Calculated properties

| Crystal | Space group | System | Method | Ionization potential [eV] |
|---|---|---|---|---|
| tetragonal ordered Mg0.2Cd0.8O | I4/m, no. 87 | (001) facet, 6.9 Å film | DFT-r2SCAN | 4.97 |